SevenNet-l3i5 (machine-learned potential) gives copper gallium oxide (CuGaO2) in P3m1 a C44 of 15.20 GPa.

DFT (PBE) gives Ba2ZrTiO6 in P4/mmm a lattice parameter a of 4.148 Å, a cell length c of 8.224 Å, a ρ_calc of 5.983 g/cm³, an average nearest-neighbor distance ⟨d_NN⟩ of 2.196 Å, a minimum distance from O to its nearest neighbors of 1.959 Å and a maximum first-shell O–neighbour separation r_max of 2.153 Å.

PBE+D3 predicts that Al2AsBi in P3m1 has a V/N of 27.6 Å^3/atom.

PET-OMAD-S (machine-learned potential) predicts that Ag3Cu3Sn2 in Pm (+1% uniaxial strain along [100]) has a V/N of 16.1 Å^3/atom.